DFT results

GaAlWO6 (space group P-421m); DFT (PBEsol) (remark: doubtful: it includes the strain energy of another functional's geometry); enthalpy of formation: -2.38 eV atom⁻¹
orthorhombic NbSi$_{4}$Ti (space group F222); DFT (PBEsol); enthalpy of formation: -0.67 eV atom⁻¹
orthorhombic N$_{2}$SiZn; DFT (PBEsol) (remark: doubtful: it includes the strain energy of another functional's geometry); enthalpy of formation: -0.92 eV atom⁻¹
orthorhombic AgBiCl$_{2}$S (space group Cmcm); DFT (PBEsol); enthalpy of formation: -0.65 eV atom⁻¹
rhombohedral AsGa$_{2}$N (space group R3m); DFT-LDA (remark: doubtful: it includes the strain energy of another functional's geometry); enthalpy of formation: -0.20 eV atom⁻¹
trigonal Cl$_{3}$I$_{3}$PbTi (space group P3); DFT-LDA; enthalpy of formation: -1.35 eV atom⁻¹
monoclinic O$_{5}$TaV (space group P2$_{1}$/m); r2SCAN meta-GGA; enthalpy of formation: -2.77 eV atom⁻¹
orthorhombic AgLiS (space group Cmcm); DFT-LDA; enthalpy of formation: -0.66 eV atom⁻¹
trigonal Pb$_{2}$S$_{2}$SeSn (space group P3m1); r2SCAN meta-GGA (remark: doubtful: it includes the strain energy of another functional's geometry); enthalpy of formation: -0.60 eV atom⁻¹
NbMoReS6 (space group Cm), sheet, 1 layer; PET-MAD-S 1.6+D3(BJ) (machine-learned potential); enthalpy of formation: -0.93 eV atom⁻¹
monoclinic MoS$_{5}$SeW$_{2}$ (space group Cm), two-dimensional (2D) nanosheet, 1 layer; PBE+D3(BJ); enthalpy of formation: -0.81 eV atom⁻¹
monoclinic NbS$_{3}$SeSn (space group Pm); PBE+D3(BJ); enthalpy of formation: -0.70 eV atom⁻¹
tetragonal AgCl$_{5}$Li$_{4}$ (space group I4/mmm); DFT (PBE); enthalpy of formation: -1.56 eV atom⁻¹
tetragonal ordered Sn$_{0.25}$Si$_{0.25}$Ge$_{0.5}$ (space group I$\bar{4}$2d); PET-OMAD-S (machine-learned potential); enthalpy of formation: 0.04 eV atom⁻¹
orthorhombic S$_{3}$Sb$_{2}$ (space group Pnma); r²SCAN+D3(BJ) (remark: doubtful: it includes the strain energy of another functional's geometry); enthalpy of formation: -0.37 eV atom⁻¹; vs experiment: formation enthalpy -151.4 kJ/mol, or -0.3138 eV/atom (stibnite, 298.15 K)
Rh2CoNiTiAl3 (space group Amm2); DFT (PBEsol); enthalpy of formation: -0.79 eV atom⁻¹
monoclinic ordered Sb$_{2}$Se$_{1.5}$S$_{1.5}$ (space group Cm); PBE+D3(BJ); enthalpy of formation: -0.30 eV atom⁻¹
tetragonal NbP (space group I4$_{1}$md); revPBE (remark: doubtful: it includes the strain energy of another functional's geometry); enthalpy of formation: -1.00 eV atom⁻¹
orthorhombic Fe$_{2}$O$_{5}$Sr$_{3}$ (space group Immm); r2SCAN meta-GGA (remark: doubtful: it includes the strain energy of another functional's geometry); enthalpy of formation: -2.33 eV atom⁻¹
Pb2SSe (space group R-3m); DFT (PBEsol) (remark: doubtful: it includes the strain energy of another functional's geometry); enthalpy of formation: -0.54 eV atom⁻¹
cubic ordered In$_{0.25}$Ga$_{0.75}$Sb (space group P$\bar{4}$3m); r2SCAN meta-GGA (remark: doubtful: it includes the strain energy of another functional's geometry); enthalpy of formation: -0.23 eV atom⁻¹
trigonal Co$_{2}$Mn (space group P$\bar{3}$m1); MS2 (remark: doubtful: it includes the strain energy of another functional's geometry); enthalpy of formation: 0.20 eV atom⁻¹
low quartz (O$_{2}$Si); MACE-MPA-0 (machine-learned potential); enthalpy of formation: -2.97 eV atom⁻¹; vs experiment: formation enthalpy -217.5 kcal/mol (quartz, 298 K)
orthorhombic ordered Sn$_{0.5}$Ge$_{0.25}$Si$_{0.25}$ (space group Pmm2); PBE+D3(BJ); enthalpy of formation: 0.13 eV atom⁻¹
SnSiO4 (space group P2); MACE-MPA-0 (machine-learned potential); enthalpy of formation: -2.22 eV atom⁻¹
matlockite-type BaClH; revTPSS (remark: doubtful: it includes the strain energy of another functional's geometry); enthalpy of formation: -1.68 eV atom⁻¹
Mg2Pd3O8 (space group P63mc); r2SCAN meta-GGA (remark: doubtful: it includes the strain energy of another functional's geometry); enthalpy of formation: -1.25 eV atom⁻¹
hexagonal BrPTi$_{2}$ (space group P$\bar{6}$m2); SevenNet-l3i5 (machine-learned potential) (remark: doubtful: it relaxed to a cell whose proportions differ from the given one's by over 8%); enthalpy of formation: -0.92 eV atom⁻¹
hexagonal AsMnRu (space group P$\bar{6}$2m); SevenNet-l3i5 (machine-learned potential); enthalpy of formation: -0.23 eV atom⁻¹
W2GeSi3 (space group Cmmm); DFT (PBEsol); enthalpy of formation: -0.32 eV atom⁻¹
monoclinic B$_{16}$LaLu$_{2}$Y (space group Pm); DFT (PBE) (remark: doubtful: it includes the strain energy of another functional's geometry); enthalpy of formation: -0.57 eV atom⁻¹
tetragonal H$_{4}$TiV$_{2}$ (space group I4$_{1}$/a); PET-MAD-S 1.6 (machine-learned potential); enthalpy of formation: -0.27 eV atom⁻¹